First-principles data

* hafnium rhenium oxide Hf15ReO32 (Cm, #8), (0 1 0) surface plane: r2SCAN surface energy 1.39 J/m2
* CaC2-type barium dicarbide: r2SCAN elongation of the equilibrium shape 1.11, flatness of the equilibrium shape 1, share of the equilibrium shape on its main form of face 69 %, mean surface energy of the equilibrium shape 0.36 J/m², formation energy of a 5 nm particle -0.010 eV per atom
* barium manganese oxide Ba4Mn3O10 (Cmce, #64), V_Mn^0 defect: r2SCAN+U change of the net moment by a vacancy 1 μB
* silver tin selenide Ag2SnSe3 (Cc, #9): DD-r2SCANH with spin-orbit coupling calculated band gap 1.28 eV [lab value: Ag2SnSe3 (phase not stated): band gap = 0.81 eV (293 K, photoelectric measurements)]
* WBa2O3F4 (Cc, #9): G0W0 from r2SCAN, before the exciton calculated band gap by G0W0, before the exciton 6.30 eV
* La4PdCu3 (Pm), (102) surface: LDA surface energy 1.07 J/m2
* palladium germanide Pd4Ge (P-1, #2): r2SCAN volume 14.9 Å³/atom
* ordered Mg0.25Cd0.5Zn0.25Se (I-4, #82), P_Se defect: r2SCAN+rVV10, against HSE06's band edges defect's deepest level, from the nearer band edge 0.91 eV, height of P's acceptor level above the valence-band top 0.91 eV